DFT results

CsAu3Se2 (space group P-3m1) was studied in rMS-RPBEl, where its formation energy equals -0.47 eV per atom.

In2S2BrI (space group Pmm2) was studied in rVV10 (remark: without LO-TO splitting), where its highest optical phonon frequency at Γ equals 296 cm⁻¹.

Within PBEsol+D3(BJ), RbTlCuAuI4 (space group C2) is found to have a calculated E_g^dir of 2.522 eV.

Within MACE-MPA-0+D3(BJ) (machine-learned potential), In2SeS (space group P3m1) (remark: without LO-TO splitting) is found to have a highest optical phonon frequency at Γ of 272 cm⁻¹.

NaLi3Be2Te4 (space group Cm) was studied in PBEsol, where its polycrystalline shear wave velocity equals 1.675 km s⁻¹ and its elastic Debye temperature θ_D equals 198.1 K.

MgFePt2 (space group P4/mmm) was studied in PBEsol (remark: without LO-TO splitting), where its highest optical phonon frequency at Γ equals 307 cm⁻¹.

MgInCu3Ag (space group R3m) was studied in WC (remark: doubtful: it includes the strain energy of another functional's geometry), where its formation energy equals -0.07 eV per atom.

In2AlP2As (space group P3m1) was studied in GFN1-xTB (tight binding), where its lowest zone-center optical phonon frequency (negative if imaginary) equals 25.16 cm⁻¹.

In4NSb3 (space group P3m1) was studied in HSE06, where its calculated VBM–CBM gap equals 0.00 eV.

Zr2Te3SeCl4 (space group Cm) was studied in PET-MAD-S 1.6 (machine-learned potential), where its average volume per atom equals 30.3 Å³/atom.

Within HSE06, CaLaPt2Zn2 (space group P-3m1) (on the lattice of SrLaPt2Zn2) is found to have a lowest zone-center optical phonon frequency (negative if imaginary) of 47.41 cm⁻¹.

Within PBEsol, MgCdPb2P4 (space group I-4) is found to have an average volume per atom of 26.4 Å³/atom.